DFT results

Task: estimate the LAK on r²SCAN geometries result for a Ga atom (neighbours O at 1.84, 1.88 and 1.89 Å; nearest metal Ga at 3.13 Å; 1.81 Å from the defect) with the most spin in its sphere at an O vacancy (charge +1; the missing O was bonded to 2 In and 2 Ga; nearest metals Ga at 1.8 Å, In at 2.5 Å, Ga at 2.6 Å, In at 2.8 Å and Ga at 3.4 Å) in amorphous In-Ga-O with In:Ga = 2:1 (remark: not checked against measurements; a learned potential made the glass; it may ionize in a larger cell; the isotropic part lacks core polarization; this form is never the stable one in HSE06).
Answer: isotropic hyperfine coupling a_iso of gallium-69 2661 MHz, smallest-magnitude principal value of the ⁶⁹Ga hyperfine tensor 2587 MHz, principal ⁶⁹Ga hyperfine coupling constant of intermediate magnitude 2588 MHz and largest-magnitude principal value of the ⁶⁹Ga hyperfine tensor 2809 MHz

Q: What does PBEsol on r²SCAN+rVV10 geometries give for a free-standing (110) film of 7 cation layers cut from zinc blende (F-43m) GaN (indexed on a 4.5 × 4.5 × 4.5 Å cell, bare) (remark: not checked against measurements)?
A: The E_surf (mean of both faces) is 1.9 J m⁻², the energy relative to bulk wurtzite (P63mc) is 507.0 meV per cation, the energy of the crystal that it was cut from relative to the bulk wurtzite (P63mc) phase is 11.9 meV per cation and the absolute vacuum-level difference between the two surfaces is 0.00 eV.

Task: estimate the r2SCAN meta-GGA result for an In atom (bonded to 5 O; 2.71 Å from the defect) at interstitial H (charge -1; as H on metal; nearest metals In at 1.9 Å, In at 2.3 Å, In at 2.7 Å, In at 3.2 Å and Ga at 3.4 Å) in amorphous In-Ga-O with In:Ga = 1:1 (remark: not checked against measurements; a learned potential made the glass; usually not the lowest form at this charge; without the cell's charged background, about 0.2 eV higher per unit of positive charge; with the core hole its sign may differ).
Answer: initial-state indium 1s core-electron binding energy minus its mean value in the film without defects -0.31 eV and change in the atom's initial-state In 1s binding energy on introducing the defect 0.02 eV

Task: estimate the PBEsol ΔSCF on r²SCAN+rVV10 geometries result for an N atom (in C6H14N; bonded to 2 C, and to 2 Mo of the surface) of the adsorbed product of the step SiH3(NiPr2) → SiH3* + NiPr2* on clean Mo(110) (coverage 0.89 per nm²) (remark: its lab check passed, but had no case like this; the product may have lower forms).
Answer: N 1s binding energy (referenced to the Fermi level, calibrated to one measured line) 398.35 eV

Q: What does transition-state theory on HSE06-D3(BJ)//r²SCAN+rVV10 give for the reaction O-H* + BuCCH → O-(BuCCH·H)* (BuCCH = 1-hexyne) on amorphous HfO2 surface with an OH density of 6.7 nm⁻² (1.19 nm² cell, gas at 10 Pa) (remark: r2SCAN+rVV10 missed its lab check on sticking probabilities; a lower path may exist; one patch of a glass that a learned potential made)?
A: The common logarithm of the net per-site reaction rate in s⁻¹ at 150 °C, competition from other reactions ignored is -11.2, the common logarithm of the net per-site reaction rate in s⁻¹ at 250 °C, competition from other reactions ignored is -9.4, the common logarithm of the net per-site reaction rate in s⁻¹ at 350 °C, competition from other reactions ignored is -8.2 and the common logarithm of the net per-site reaction rate in s⁻¹ at 450 °C, competition from other reactions ignored is -7.3.

Q: What does r²SCAN + spin-orbit coupling + Boltzmann transport with a constant mean free path give for orthorhombic TaRuP in Pnma, #62 (r2SCAN structure, axes b < a < c) (remark: not checked against measurements)?
A: The orbital contribution to the transverse MR ratio (3-axis avg., B·λ = 100 T·nm) is 1.6 %, the orbital contribution to the transverse MR ratio (3-axis avg., B·λ = 1000 T·nm) is 60 %, the relative resistivity change from orbital motion in a longitudinal magnetic field, averaged over three axes at Bℓ = 100 T nm is 0.35 % and the relative resistivity change from orbital motion in a longitudinal magnetic field, averaged over three axes at Bℓ = 1000 T nm is 8.9 %.

Q: What does r2SCAN meta-GGA give for the extrinsic stacking fault on (111) in CdS in F-43m (repeated every 54 Å) (remark: not checked against measurements; a shift away from the gap comes only from the repetition)?
A: The theoretical decrease in band gap is -0.002 eV, the ΔE_v relative to the perfect crystal is 0.007 eV and the conduction-band-edge shift with respect to the defect-free crystal, ΔE_CBM is 0.009 eV.

Task: estimate the DFT-LDA result for iron-doped ZrO2 in the polar Pca2_1 phase, Fe on 12.5% of cation sites with compensating V_O on 3.12% of O sites (stress-free, one quasi-random Zr28Fe4O62 cell) (remark: the gap is narrow, which makes responses unsure).
Answer: one third of the trace of the static dielectric tensor at fixed strain 30.2, ε_a at fixed strain (static, long axis) 22.7, static dielectric constant along b at fixed strain 29.2 and static dielectric constant along the polar c axis at fixed strain 38.5